Computed values

According to TASK, substitutional Si on the C site near the SiO₂/4H-SiC(11̄00) interface (distance to interface 2: 2.1 Å, within 4H-SiC, site coordination: 4 Si) (remark: one site in one model; a metastable level in HSE06; includes a wider rearrangement of the stack; its depth differs with its charge; the same calculation in HSE06 missed its lab check) has a (+2/+1) charge transition level above the VBM of 4H-SiC of 0.27 eV.